Relaxed structures from a DFT study of the reaction Y-O-H* + SiH3(NiPr2) → Y-O-SiH3* + HNiPr2 (next cycle's ligand exchange; following O-H* + YCp3 → O-Y(C5H5)2* + CpH and then O-Y(C5H5)2* + H2O → O-Y(C5H5)(OH)* + CpH and then O-Y(C5H5)(OH)* + H2O → O-Y(OH)2* + CpH; the grafted Y is bonded to three O and one OH of the surface) on α-cristobalite SiO2(101) with 4.9 single silanols per nm²

They can include metastable forms, forms that only their symmetry keeps from distorting, and reference structures, such as a clean host or a free molecule. Many lattices were held, and may come from another functional. Learned potentials proposed many of the starting structures, and made any amorphous part.

A slab (6 C, 34 H, 1 N, 66 O, 33 Si and 1 Y atoms), relaxed in r2SCAN+rVV10 with the first 40 atoms held:
141
Lattice="12.8567 0 0 -2.0524 12.6918 0 0 0 27.5" pbc="T T F"
H 7.08 2.814 6
H 3.353 5.987 6
H -0.375 9.16 6
H 8.755 12.333 6
H 1.73 0.184 6.474
H 10.859 3.357 6.474
H 7.132 6.53 6.474
H 3.405 9.703 6.474
O 5.86 1.102 7.332
O 2.133 4.275 7.332
O 11.262 7.448 7.332
O 7.535 10.621 7.332
Si 6.589 2.542 7.355
Si 2.862 5.715 7.355
Si -0.866 8.888 7.355
Si 8.264 12.061 7.355
Si 2.254 0.294 7.843
O 9.266 0.518 7.774
Si 11.383 3.467 7.843
O 5.539 3.691 7.774
Si 7.656 6.64 7.843
O 1.812 6.864 7.774
Si 3.929 9.813 7.843
O 10.942 10.037 7.774
O 0 2.816 7.898
O 9.129 5.989 7.898
O 5.402 9.162 7.898
O 1.675 12.335 7.898
Si 5.232 0.017 8.345
O 2.383 1.84 8.29
Si 1.505 3.19 8.345
O 11.512 5.013 8.29
Si 10.634 6.363 8.345
O 7.785 8.186 8.29
Si 6.907 9.536 8.345
O 4.058 11.358 8.29
O 7.806 2.577 8.414
O 4.078 5.75 8.414
O 0.351 8.923 8.414
O 9.48 12.096 8.414
Si 9.107 1.72 8.844
Si 5.38 4.896 8.846
O 10.406 2.678 8.867
O 6.681 5.852 8.865
Si 1.652 8.066 8.854
O 2.955 9.023 8.864
Si 10.78 11.236 8.854
O -0.776 12.194 8.864
O 5.294 0.643 9.831
O 1.503 3.81 9.842
O 10.621 6.962 9.844
O 6.908 10.21 9.815
O 8.912 1.113 10.328
O 5.193 4.317 10.338
O 10.588 10.638 10.342
O 1.474 7.493 10.351
Si 4.509 0.454 11.218
O 5.482 8.533 11.224
O 1.662 11.748 11.222
O -0.021 2.22 11.274
Si 0.827 3.604 11.298
Si 9.971 6.778 11.308
Si 6.251 9.952 11.258
O 9.117 5.404 11.38
O 3.586 1.734 11.497
O -0.139 4.856 11.631
O 8.99 8.031 11.606
O 5.196 11.135 11.629
Si 9.387 1.365 11.853
Si 5.639 4.547 11.873
Si 1.947 7.761 11.881
Si 11.08 10.884 11.87
O 10.827 0.716 12.148
O 3.416 7.133 12.142
O -0.323 10.252 12.138
O 9.485 2.932 12.196
O 7.075 3.853 12.171
O 5.807 6.118 12.223
O 2.074 9.332 12.21
O -1.667 12.464 12.175
O 5.645 0.429 12.429
Si 12.378 1.12 12.379
O 1.961 3.544 12.449
Si 8.626 4.284 12.444
O 11.143 6.794 12.418
Si 4.966 7.491 12.365
O 7.411 10.009 12.38
Si 1.217 10.7 12.416
Si 8.741 9.156 12.743
Si 4.992 12.307 12.708
O 8.282 0.626 12.792
Si 3.337 2.747 12.77
O 4.551 3.835 12.819
Si -0.354 5.981 12.788
O 0.894 7.006 12.845
O 10.007 10.153 12.846
O 5.21 8.182 13.825
O 1.51 11.364 13.83
O 12.56 1.701 13.88
O 8.843 4.828 13.942
O 3.283 1.903 14.114
H 6.57 2.674 14.137
H 6.129 8.178 14.136
H 0.6 1.921 14.164
O 8.358 8.456 14.166
O 4.653 11.705 14.208
O -0.499 5.332 14.265
H 4.729 10.748 14.324
H 11.553 4.826 14.425
H 8.841 7.66 14.417
Y 4.603 0.371 14.744
H 8.427 4.289 14.729
O 6.295 1.998 14.772
H 6.412 5.487 14.777
H 10.056 2.648 14.85
H 5.359 4.366 15.653
H 0.812 11.308 15.709
C 6.051 5.204 15.772
C 10.077 2.431 15.921
H 8.697 6.258 15.888
H 9.699 1.417 16.067
H 11.124 2.441 16.233
N 7.912 3.646 16.16
H 5.477 6.043 16.173
O 1.1 12.023 16.306
Si 6.8 2.148 16.396
H 5.66 0.793 16.542
H 9.808 4.424 16.541
C 9.292 3.472 16.711
C 7.227 4.871 16.685
H 7.797 1.164 16.85
C 8.138 6.092 16.811
H 7.524 6.976 17.002
H 1.176 11.688 17.203
H 5.913 2.772 17.412
H 8.855 6.006 17.63
H 6.822 4.663 17.689
C 9.343 3.196 18.214
H 8.94 2.209 18.454
H 10.378 3.226 18.566
H 8.776 3.939 18.782

A slab (6 C, 34 H, 1 N, 66 O, 33 Si and 1 Y atoms), relaxed in r2SCAN+rVV10 with the first 40 atoms held:
141
Lattice="12.8567 0 0 -2.0524 12.6918 0 0 0 27.5" pbc="T T F"
H 7.08 2.814 6
H 3.353 5.987 6
H -0.375 9.16 6
H 8.755 12.333 6
H 1.73 0.184 6.474
H 10.859 3.357 6.474
H 7.132 6.53 6.474
H 3.405 9.703 6.474
O 5.86 1.102 7.332
O 2.133 4.275 7.332
O 11.262 7.448 7.332
O 7.535 10.621 7.332
Si 6.589 2.542 7.355
Si 2.862 5.715 7.355
Si -0.866 8.888 7.355
Si 8.264 12.061 7.355
Si 2.254 0.294 7.843
O 9.266 0.518 7.774
Si 11.383 3.467 7.843
O 5.539 3.691 7.774
Si 7.656 6.64 7.843
O 1.812 6.864 7.774
Si 3.929 9.813 7.843
O 10.942 10.037 7.774
O 0 2.816 7.898
O 9.129 5.989 7.898
O 5.402 9.162 7.898
O 1.675 12.335 7.898
Si 5.232 0.017 8.345
O 2.383 1.84 8.29
Si 1.505 3.19 8.345
O 11.512 5.013 8.29
Si 10.634 6.363 8.345
O 7.785 8.186 8.29
Si 6.907 9.536 8.345
O 4.058 11.358 8.29
O 7.806 2.577 8.414
O 4.078 5.75 8.414
O 0.351 8.923 8.414
O 9.48 12.096 8.414
Si 9.108 1.719 8.849
O 10.405 2.679 8.866
Si 5.38 4.895 8.853
O 6.681 5.852 8.863
Si 1.65 8.064 8.854
O 2.954 9.019 8.865
Si 10.779 11.237 8.853
O -0.776 12.193 8.865
O 5.278 0.637 9.836
O 1.518 3.812 9.835
O 10.648 7.011 9.823
O 6.892 10.197 9.821
O 8.936 1.121 10.342
O 1.45 7.476 10.345
O 10.563 10.651 10.342
O 5.207 4.336 10.355
Si 4.495 0.453 11.23
O -0.013 2.198 11.249
O 9.128 5.392 11.229
O 5.405 8.565 11.24
O 1.636 11.747 11.224
Si 0.83 3.587 11.274
Si 9.948 6.792 11.252
Si 6.208 9.97 11.26
O 3.568 1.738 11.497
O -0.167 4.83 11.575
O 8.945 8.015 11.574
O 5.19 11.18 11.623
Si 9.369 1.378 11.881
Si 5.617 4.579 11.905
Si 1.894 7.743 11.883
Si 11.044 10.874 11.875
O -0.359 10.243 12.127
O 10.822 0.776 12.231
O 9.471 2.957 12.195
O 7.087 3.973 12.21
O 3.358 7.122 12.17
O 2.019 9.311 12.204
O -1.706 12.448 12.218
O 5.753 6.155 12.257
O 5.616 0.428 12.444
Si 12.389 1.135 12.394
O 1.945 3.568 12.44
Si 8.644 4.331 12.359
O 11.092 6.782 12.398
Si 4.9 7.52 12.382
O 7.372 9.987 12.386
Si 1.183 10.693 12.407
Si -0.418 5.942 12.724
Si 8.701 9.13 12.727
Si 4.963 12.323 12.744
O 8.265 0.637 12.809
Si 3.319 2.748 12.775
O 4.526 3.843 12.822
O 0.827 6.966 12.832
O 9.968 10.124 12.833
O 8.959 4.964 13.838
O 5.128 8.224 13.841
O 1.466 11.339 13.826
O -0.165 1.779 13.863
H 0.764 1.733 14.14
O 3.189 1.9 14.109
H 9.902 4.983 14.072
O -0.776 5.196 14.137
O 8.344 8.393 14.141
H 6.045 8.231 14.153
H 4.646 10.663 14.218
O 4.636 11.632 14.203
H -0.345 4.348 14.302
H 8.751 7.533 14.3
Y 4.537 0.375 14.812
H 9.806 2.373 14.872
H 6.356 5.212 14.982
O 6.208 1.702 15.059
H 7.803 3.405 15.378
H 0.63 11.417 15.462
H 5.325 4.042 15.805
C 9.887 2.115 15.932
C 5.975 4.905 15.962
H 8.516 6.039 16.044
H 9.426 1.137 16.079
H 10.951 2.034 16.166
O 0.753 12.083 16.175
N 7.813 3.352 16.398
H 5.377 5.726 16.364
Si 6.504 1.647 16.65
H 9.758 4.129 16.585
C 9.239 3.185 16.798
H 5.378 0.43 16.854
C 7.141 4.596 16.894
C 8.049 5.816 17.006
H 0.86 11.623 17.012
H 7.592 0.82 17.216
H 7.442 6.678 17.292
H 5.803 2.469 17.676
H 8.834 5.703 17.756
H 6.75 4.356 17.89
C 9.368 2.895 18.286
H 8.939 1.924 18.537
H 10.424 2.883 18.564
H 8.871 3.655 18.894

A slab (6 C, 34 H, 1 N, 66 O, 33 Si and 1 Y atoms), relaxed in r2SCAN+rVV10 with the first 40 atoms held:
141
Lattice="12.8567 0 0 -2.0524 12.6918 0 0 0 27.5" pbc="T T F"
H 7.08 2.814 6
H 3.353 5.987 6
H -0.375 9.16 6
H 8.755 12.333 6
H 1.73 0.184 6.474
H 10.859 3.357 6.474
H 7.132 6.53 6.474
H 3.405 9.703 6.474
O 5.86 1.102 7.332
O 2.133 4.275 7.332
O 11.262 7.448 7.332
O 7.535 10.621 7.332
Si 6.589 2.542 7.355
Si 2.862 5.715 7.355
Si -0.866 8.888 7.355
Si 8.264 12.061 7.355
Si 2.254 0.294 7.843
O 9.266 0.518 7.774
Si 11.383 3.467 7.843
O 5.539 3.691 7.774
Si 7.656 6.64 7.843
O 1.812 6.864 7.774
Si 3.929 9.813 7.843
O 10.942 10.037 7.774
O 0 2.816 7.898
O 9.129 5.989 7.898
O 5.402 9.162 7.898
O 1.675 12.335 7.898
Si 5.232 0.017 8.345
O 2.383 1.84 8.29
Si 1.505 3.19 8.345
O 11.512 5.013 8.29
Si 10.634 6.363 8.345
O 7.785 8.186 8.29
Si 6.907 9.536 8.345
O 4.058 11.358 8.29
O 7.806 2.577 8.414
O 4.078 5.75 8.414
O 0.351 8.923 8.414
O 9.48 12.096 8.414
Si 9.109 1.723 8.842
Si 5.381 4.893 8.846
O 10.408 2.679 8.865
O 6.679 5.854 8.863
Si 1.65 8.064 8.855
O 2.953 9.02 8.866
Si 10.777 11.236 8.852
O -0.775 12.191 8.868
O 5.275 0.649 9.823
O 10.653 7.016 9.82
O 6.873 10.189 9.83
O 1.54 3.771 9.862
O 8.934 1.139 10.335
O 5.216 4.289 10.329
O 1.458 7.469 10.344
O 10.541 10.655 10.341
Si 4.501 0.448 11.215
O 9.158 5.374 11.219
O 1.663 11.73 11.227
O 0.015 2.17 11.292
Si 0.886 3.542 11.322
Si 9.972 6.774 11.256
O 5.412 8.584 11.3
Si 6.215 9.987 11.292
O 3.545 1.711 11.493
O -0.09 4.797 11.636
O 8.963 7.986 11.603
O 5.219 11.204 11.675
Si 9.381 1.394 11.866
Si 5.66 4.554 11.862
Si 1.924 7.727 11.877
Si 11.05 10.849 11.868
O -0.349 10.207 12.06
O 10.818 0.732 12.191
O 9.532 2.964 12.212
O 7.125 3.934 12.17
O 5.793 6.132 12.164
O 3.382 7.088 12.152
O 2.046 9.297 12.197
O -1.693 12.417 12.243
O 5.624 0.475 12.41
Si 12.377 1.093 12.399
Si 8.674 4.325 12.362
O 11.131 6.755 12.384
Si 4.927 7.478 12.389
O 7.409 9.99 12.39
Si 1.181 10.659 12.378
O 1.98 3.471 12.522
Si -0.378 5.937 12.747
Si 8.718 9.112 12.742
O 8.263 0.697 12.795
Si 3.401 2.699 12.797
O 4.579 3.824 12.8
O 0.859 6.972 12.843
O 9.996 10.097 12.848
Si 4.969 12.349 12.796
O 8.932 4.993 13.831
O 1.389 11.291 13.822
O -0.265 1.702 13.903
O 5.148 8.04 13.897
O 3.467 1.846 14.142
H 9.857 4.989 14.123
H 0.649 1.68 14.214
O -0.739 5.239 14.182
H 6.068 8.185 14.157
O 8.363 8.394 14.167
H 8.695 7.496 14.295
O 4.591 11.898 14.27
H -0.279 4.419 14.39
Y 4.662 0.142 14.729
H 7.311 12.106 14.953
H 10.009 1.745 15.114
H 8.25 1.66 15.268
C 9.193 1.393 15.75
H 4.319 10.047 15.673
H 1.015 11.011 15.669
H 5.362 12.061 15.726
C 7.276 12.583 15.941
H 11.433 0.02 16.133
H 6.739 10.143 16.098
O 1.314 11.645 16.352
O 5.855 0.757 16.597
N 5.993 12.035 16.56
H 9.265 1.919 16.707
C 4.693 9.92 16.689
H 8.755 11.171 16.71
C 8.558 12.244 16.681
H 5.495 1.581 16.948
H 4.76 8.848 16.885
C 6.07 10.549 16.869
H 1.639 11.158 17.115
H 3.988 10.346 17.41
H 8.555 12.641 17.698
Si 7.261 0.422 17.922
H 7.201 1.908 18.086
C 6.622 10.21 18.247
H 6.788 9.13 18.284
H 7.56 10.709 18.475
H 4.265 12.303 18.734
H 8.507 0.256 18.766
H 5.905 10.465 19.03

A slab (6 C, 34 H, 1 N, 66 O, 33 Si and 1 Y atoms), relaxed in r2SCAN+rVV10 with the first 40 atoms held:
141
Lattice="12.8567 0 0 -2.0524 12.6918 0 0 0 27.5" pbc="T T F"
H 7.08 2.814 6
H 3.353 5.987 6
H -0.375 9.16 6
H 8.755 12.333 6
H 1.73 0.184 6.474
H 10.859 3.357 6.474
H 7.132 6.53 6.474
H 3.405 9.703 6.474
O 5.86 1.102 7.332
O 2.133 4.275 7.332
O 11.262 7.448 7.332
O 7.535 10.621 7.332
Si 6.589 2.542 7.355
Si 2.862 5.715 7.355
Si -0.866 8.888 7.355
Si 8.264 12.061 7.355
Si 2.254 0.294 7.843
O 9.266 0.518 7.774
Si 11.383 3.467 7.843
O 5.539 3.691 7.774
Si 7.656 6.64 7.843
O 1.812 6.864 7.774
Si 3.929 9.813 7.843
O 10.942 10.037 7.774
O 0 2.816 7.898
O 9.129 5.989 7.898
O 5.402 9.162 7.898
O 1.675 12.335 7.898
Si 5.232 0.017 8.345
O 2.383 1.84 8.29
Si 1.505 3.19 8.345
O 11.512 5.013 8.29
Si 10.634 6.363 8.345
O 7.785 8.186 8.29
Si 6.907 9.536 8.345
O 4.058 11.358 8.29
O 7.806 2.577 8.414
O 4.078 5.75 8.414
O 0.351 8.923 8.414
O 9.48 12.096 8.414
Si 9.105 1.723 8.838
Si 5.381 4.892 8.842
O 10.409 2.675 8.866
O 6.677 5.855 8.863
Si 1.65 8.063 8.859
O 2.953 9.018 8.865
Si 10.778 11.239 8.861
O -0.772 12.189 8.866
O 5.279 0.633 9.831
O 10.677 7.014 9.819
O 6.867 10.19 9.835
O 1.56 3.77 9.857
O 8.877 1.144 10.322
O 5.221 4.261 10.313
O 1.461 7.468 10.35
O 10.546 10.705 10.371
Si 4.528 0.413 11.232
O 9.193 5.345 11.19
O 1.7 11.69 11.25
O 0.076 2.115 11.267
Si 0.909 3.506 11.311
Si 10.006 6.744 11.252
O 5.403 8.575 11.277
Si 6.223 9.969 11.302
O 3.568 1.671 11.521
O -0.1 4.738 11.612
O 8.989 7.95 11.598
Si 9.393 1.378 11.831
Si 5.687 4.531 11.835
O 5.247 11.179 11.755
Si 1.921 7.694 11.891
Si 11.051 10.868 11.907
O 10.828 0.683 12.041
O 7.156 3.916 12.137
O 5.817 6.115 12.108
O 3.391 7.069 12.15
O -0.348 10.221 12.07
O 9.568 2.943 12.2
O 2.024 9.257 12.246
Si 8.705 4.302 12.336
O 5.656 0.45 12.423
Si 12.352 1.102 12.399
O 11.155 6.711 12.387
Si 4.941 7.45 12.354
O 7.421 9.933 12.398
Si 1.186 10.64 12.413
O -1.711 12.416 12.374
O 2.013 3.473 12.503
Si -0.364 5.862 12.743
Si 8.741 9.068 12.738
O 8.304 0.697 12.807
Si 3.425 2.699 12.789
O 4.615 3.81 12.788
O 0.875 6.894 12.843
Si 5.002 12.362 12.839
O 10.001 10.068 12.861
O 12.381 1.845 13.838
O 8.957 4.984 13.803
O 1.398 11.279 13.849
O 5.221 7.985 13.865
H 9.882 4.975 14.096
H 6.16 8.047 14.092
O 3.497 1.883 14.162
H -0.476 4.169 14.18
O -0.708 5.109 14.155
H 8.71 7.413 14.245
O 8.391 8.321 14.157
O 4.654 11.979 14.349
H 0.221 1.637 14.521
H 7.312 11.531 14.688
Y 4.628 0.069 14.759
H 10.398 1.017 15.001
H 2.193 1.714 15.091
H 8.672 1.176 15.337
H 4.151 9.84 15.468
O 1.395 1.445 15.634
C 9.599 0.72 15.686
H 6.579 9.552 15.685
H 5.454 11.718 15.679
H 9.572 11.672 15.672
C 7.465 11.895 15.711
H 8.759 10.194 16.163
C 8.738 11.28 16.26
H 1.349 2.077 16.357
C 4.563 9.555 16.435
N 6.176 11.456 16.431
H 4.476 8.471 16.522
C 6.03 9.938 16.55
H 9.855 1.122 16.672
O 2.934 12.675 16.811
H 3.972 10.02 17.228
H 8.909 11.561 17.303
H 7.456 1.065 17.608
H 6.66 8.291 17.75
H 2.53 12.648 17.677
C 6.638 9.38 17.829
H 7.655 9.722 18.011
Si 5.789 12.386 17.955
H 6.022 9.626 18.699
H 4.754 11.656 18.7
H 7.044 12.386 18.743

A slab (6 C, 34 H, 1 N, 66 O, 33 Si and 1 Y atoms), relaxed in r2SCAN+rVV10 with the first 40 atoms held:
141
Lattice="12.8567 0 0 -2.0524 12.6918 0 0 0 27.5" pbc="T T F"
H 7.08 2.814 6
H 3.353 5.987 6
H -0.375 9.16 6
H 8.755 12.333 6
H 1.73 0.184 6.474
H 10.859 3.357 6.474
H 7.132 6.53 6.474
H 3.405 9.703 6.474
O 5.86 1.102 7.332
O 2.133 4.275 7.332
O 11.262 7.448 7.332
O 7.535 10.621 7.332
Si 6.589 2.542 7.355
Si 2.862 5.715 7.355
Si -0.866 8.888 7.355
Si 8.264 12.061 7.355
Si 2.254 0.294 7.843
O 9.266 0.518 7.774
Si 11.383 3.467 7.843
O 5.539 3.691 7.774
Si 7.656 6.64 7.843
O 1.812 6.864 7.774
Si 3.929 9.813 7.843
O 10.942 10.037 7.774
O 0 2.816 7.898
O 9.129 5.989 7.898
O 5.402 9.162 7.898
O 1.675 12.335 7.898
Si 5.232 0.017 8.345
O 2.383 1.84 8.29
Si 1.505 3.19 8.345
O 11.512 5.013 8.29
Si 10.634 6.363 8.345
O 7.785 8.186 8.29
Si 6.907 9.536 8.345
O 4.058 11.358 8.29
O 7.806 2.577 8.414
O 4.078 5.75 8.414
O 0.351 8.923 8.414
O 9.48 12.096 8.414
Si 9.105 1.723 8.839
Si 5.38 4.895 8.847
O 10.409 2.673 8.866
O 6.68 5.854 8.863
Si 1.643 8.063 8.851
O 2.955 9.01 8.868
Si 10.78 11.239 8.858
O -0.771 12.191 8.865
O 5.293 0.622 9.835
O 10.67 7.004 9.824
O 6.886 10.168 9.845
O 1.579 3.764 9.858
O 8.879 1.135 10.321
O 5.213 4.317 10.34
O 1.373 7.474 10.329
O 10.575 10.694 10.365
Si 4.569 0.348 11.241
O 0.109 2.069 11.234
O 9.246 5.291 11.204
O 1.785 11.602 11.241
Si 0.936 3.462 11.308
Si 10.034 6.705 11.27
O 5.47 8.492 11.268
Si 6.279 9.894 11.318
O 3.576 1.574 11.552
O -0.085 4.676 11.628
O 9.006 7.889 11.652
Si 9.415 1.333 11.827
Si 1.918 7.625 11.844
O 5.269 11.076 11.787
Si 5.693 4.508 11.871
O 3.391 6.964 11.92
Si 11.101 10.846 11.895
O 10.861 0.646 12.006
O -0.295 10.192 12.048
O 7.171 3.89 12.103
O 9.572 2.89 12.232
Si 8.719 4.259 12.342
O 5.803 6.071 12.285
Si 4.892 7.4 12.321
O 2.071 9.171 12.278
O 5.703 0.39 12.426
Si 12.383 1.067 12.372
O 11.205 6.673 12.382
O 7.472 9.866 12.414
Si 1.243 10.572 12.41
O -1.66 12.393 12.367
O 2.041 3.411 12.499
O 8.347 0.61 12.799
Si 3.441 2.624 12.802
O 4.644 3.717 12.793
Si -0.336 5.806 12.755
O 0.924 6.818 12.841
Si 8.812 9.03 12.784
O 10.053 10.057 12.847
Si 5.04 12.284 12.844
O 12.399 1.824 13.805
O 8.917 4.939 13.813
O 4.987 7.996 13.834
O 1.469 11.214 13.844
H 4.46 8.784 14.007
H 9.834 5.013 14.117
O 3.51 1.821 14.185
H -0.491 4.112 14.176
O -0.67 5.064 14.172
H 8.399 7.429 14.271
O 8.655 8.359 14.258
O 4.691 11.892 14.353
H 0.229 1.616 14.498
H 7.379 11.58 14.611
Y 4.67 0.021 14.768
H 10.396 1.099 14.932
H 2.192 1.666 15.11
H 8.678 1.188 15.333
H 9.671 11.813 15.516
C 9.634 0.758 15.637
O 1.379 1.424 15.64
H 6.661 9.549 15.56
C 7.56 11.931 15.633
H 4.175 9.955 15.708
H 5.557 11.69 15.685
H 8.947 10.28 15.972
C 8.878 11.358 16.116
H 1.326 2.079 16.342
N 6.316 11.437 16.398
H 4.674 8.424 16.452
C 4.74 9.511 16.529
C 6.206 9.914 16.489
H 9.913 1.151 16.621
O 2.997 12.592 16.81
H 9.075 11.608 17.163
H 4.263 9.822 17.461
H 7.563 0.996 17.642
H 6.918 8.242 17.601
C 6.939 9.331 17.688
H 2.62 12.554 17.687
H 7.98 9.638 17.753
Si 5.965 12.328 17.953
H 6.434 9.589 18.623
H 4.971 11.558 18.713
H 7.242 12.355 18.701

A slab (6 C, 34 H, 1 N, 66 O, 33 Si and 1 Y atoms), relaxed in r2SCAN+rVV10 with the first 40 atoms held:
141
Lattice="12.8567 0 0 -2.0524 12.6918 0 0 0 27.5" pbc="T T F"
H 7.08 2.814 6
H 3.353 5.987 6
H -0.375 9.16 6
H 8.755 12.333 6
H 1.73 0.184 6.474
H 10.859 3.357 6.474
H 7.132 6.53 6.474
H 3.405 9.703 6.474
O 5.86 1.102 7.332
O 2.133 4.275 7.332
O 11.262 7.448 7.332
O 7.535 10.621 7.332
Si 6.589 2.542 7.355
Si 2.862 5.715 7.355
Si -0.866 8.888 7.355
Si 8.264 12.061 7.355
Si 2.254 0.294 7.843
O 9.266 0.518 7.774
Si 11.383 3.467 7.843
O 5.539 3.691 7.774
Si 7.656 6.64 7.843
O 1.812 6.864 7.774
Si 3.929 9.813 7.843
O 10.942 10.037 7.774
O 0 2.816 7.898
O 9.129 5.989 7.898
O 5.402 9.162 7.898
O 1.675 12.335 7.898
Si 5.232 0.017 8.345
O 2.383 1.84 8.29
Si 1.505 3.19 8.345
O 11.512 5.013 8.29
Si 10.634 6.363 8.345
O 7.785 8.186 8.29
Si 6.907 9.536 8.345
O 4.058 11.358 8.29
O 7.806 2.577 8.414
O 4.078 5.75 8.414
O 0.351 8.923 8.414
O 9.48 12.096 8.414
Si 9.105 1.723 8.837
Si 5.381 4.892 8.842
O 10.409 2.675 8.866
O 6.677 5.855 8.863
Si 1.649 8.063 8.858
O 2.953 9.018 8.865
Si 10.778 11.239 8.86
O -0.772 12.189 8.866
O 5.281 0.631 9.831
O 10.677 7.015 9.818
O 6.867 10.191 9.835
O 1.562 3.769 9.857
O 8.879 1.142 10.321
O 5.222 4.26 10.313
O 1.457 7.466 10.348
O 10.547 10.704 10.37
Si 4.531 0.408 11.233
O 9.196 5.342 11.188
O 1.704 11.685 11.248
O 0.077 2.112 11.265
Si 0.912 3.503 11.312
Si 10.007 6.742 11.251
O 5.408 8.57 11.272
Si 6.224 9.965 11.302
O 3.57 1.665 11.524
O -0.098 4.733 11.615
O 8.989 7.946 11.6
Si 9.394 1.376 11.829
Si 5.688 4.527 11.836
O 5.248 11.173 11.759
Si 1.922 7.69 11.888
Si 11.054 10.865 11.905
O 10.83 0.681 12.041
O 7.158 3.913 12.136
O 5.818 6.111 12.11
O 3.393 7.062 12.137
O -0.345 10.218 12.068
O 9.571 2.94 12.199
O 2.026 9.252 12.245
Si 8.707 4.299 12.334
Si 4.941 7.446 12.349
O 5.657 0.443 12.425
Si 12.355 1.099 12.396
O 11.158 6.709 12.386
O 7.423 9.93 12.397
Si 1.189 10.635 12.412
O -1.708 12.413 12.373
O 2.016 3.467 12.503
Si -0.363 5.859 12.744
Si 8.743 9.065 12.738
O 8.306 0.694 12.804
Si 3.427 2.692 12.793
O 4.618 3.803 12.789
O 0.877 6.889 12.842
Si 5.005 12.358 12.842
O 10.003 10.065 12.859
O 12.391 1.841 13.836
O 8.96 4.983 13.8
O 1.405 11.274 13.848
O 5.213 7.985 13.859
H 9.887 4.978 14.089
H 6.15 8.051 14.092
O 3.5 1.877 14.166
H -0.473 4.17 14.185
O -0.709 5.11 14.157
H 8.714 7.414 14.249
O 8.396 8.323 14.16
O 4.664 11.978 14.354
H 0.223 1.609 14.519
H 7.346 11.614 14.646
Y 4.633 0.061 14.767
H 10.378 1.124 14.968
H 2.192 1.657 15.085
H 8.652 1.232 15.329
H 4.232 9.839 15.494
O 1.401 1.356 15.62
H 6.673 9.603 15.636
H 9.618 11.814 15.594
C 9.597 0.799 15.66
H 5.5 11.737 15.672
C 7.506 11.973 15.67
H 8.858 10.307 16.08
C 8.806 11.391 16.191
H 1.369 1.942 16.382
C 4.68 9.554 16.445
N 6.243 11.492 16.408
H 4.618 8.467 16.523
C 6.14 9.97 16.52
H 9.856 1.198 16.646
O 2.932 12.675 16.817
H 8.988 11.663 17.234
H 4.102 9.995 17.261
H 7.481 1.068 17.614
H 6.847 8.328 17.684
H 2.539 12.621 17.687
C 6.799 9.416 17.775
H 7.812 9.782 17.932
Si 5.856 12.397 17.946
H 6.202 9.638 18.665
H 4.842 11.638 18.69
H 7.118 12.421 18.723

A slab (17 H, 66 O, 32 Si and 1 Y atoms), relaxed in r2SCAN+rVV10 with the first 40 atoms held:
116
Lattice="12.8567 0 0 -2.0524 12.6918 0 0 0 27.5" pbc="T T F"
H 7.08 2.814 6
H 3.353 5.987 6
H -0.375 9.16 6
H 8.755 12.333 6
H 1.73 0.184 6.474
H 10.859 3.357 6.474
H 7.132 6.53 6.474
H 3.405 9.703 6.474
O 5.86 1.102 7.332
O 2.133 4.275 7.332
O 11.262 7.448 7.332
O 7.535 10.621 7.332
Si 6.589 2.542 7.355
Si 2.862 5.715 7.355
Si -0.866 8.888 7.355
Si 8.264 12.061 7.355
Si 2.254 0.294 7.843
O 9.266 0.518 7.774
Si 11.383 3.467 7.843
O 5.539 3.691 7.774
Si 7.656 6.64 7.843
O 1.812 6.864 7.774
Si 3.929 9.813 7.843
O 10.942 10.037 7.774
O 0 2.816 7.898
O 9.129 5.989 7.898
O 5.402 9.162 7.898
O 1.675 12.335 7.898
Si 5.232 0.017 8.345
O 2.383 1.84 8.29
Si 1.505 3.19 8.345
O 11.512 5.013 8.29
Si 10.634 6.363 8.345
O 7.785 8.186 8.29
Si 6.907 9.536 8.345
O 4.058 11.358 8.29
O 7.806 2.577 8.414
O 4.078 5.75 8.414
O 0.351 8.923 8.414
O 9.48 12.096 8.414
Si 9.108 1.722 8.848
Si 5.382 4.896 8.844
Si 10.775 11.236 8.85
O 10.409 2.676 8.867
O 6.679 5.857 8.862
Si 1.65 8.062 8.853
O 2.951 9.022 8.864
O -0.775 12.188 8.868
O 5.283 0.635 9.836
O 10.674 7.02 9.815
O 6.877 10.203 9.827
O 1.523 3.766 9.858
O 8.924 1.144 10.349
O 5.226 4.3 10.328
O 1.469 7.452 10.336
O 10.516 10.653 10.333
Si 4.506 0.445 11.231
O 9.22 5.338 11.198
O 1.666 11.729 11.229
Si 0.894 3.544 11.332
Si 10.003 6.755 11.251
O 5.427 8.571 11.263
Si 6.244 9.96 11.29
O 0.059 2.15 11.352
O 3.58 1.721 11.522
O -0.108 4.782 11.634
O 8.965 7.947 11.584
O 5.24 11.164 11.728
Si 9.417 1.379 11.872
Si 5.699 4.567 11.852
Si 1.949 7.706 11.865
Si 11.053 10.809 11.85
O -0.343 10.155 11.979
O 10.852 0.705 12.149
O 7.164 3.934 12.132
O 3.413 7.078 12.131
O 9.557 2.941 12.243
O 5.844 6.145 12.162
O 2.071 9.282 12.165
Si 1.173 10.621 12.341
O -1.671 12.365 12.272
O 5.629 0.429 12.441
Si 12.411 1.053 12.437
Si 8.711 4.315 12.353
O 11.155 6.762 12.384
Si 4.954 7.476 12.371
O 7.435 9.956 12.386
O 2.028 3.551 12.484
Si -0.361 5.928 12.75
Si 8.737 9.06 12.737
O 8.298 0.67 12.822
Si 3.421 2.757 12.799
O 4.622 3.855 12.797
O 0.891 6.947 12.832
O 10.022 10.038 12.841
Si 4.984 12.369 12.759
O 8.955 5.016 13.809
O 1.314 11.229 13.8
O -0.235 1.628 13.941
O 5.18 8.082 13.862
H 9.868 4.981 14.134
O 8.379 8.325 14.149
O 3.46 1.953 14.159
O -0.721 5.244 14.187
H 6.097 8.102 14.169
H 8.694 7.418 14.257
O 4.561 11.914 14.291
H -0.221 4.459 14.437
H 0.478 1.228 14.462
Y 4.314 0.147 14.874
H 5.147 11.417 14.867
H -0.107 11.76 14.886
O -0.173 12.535 15.484
H -0.35 12.192 16.366
O 2.742 12.663 16.838
H 2.869 12.65 17.783
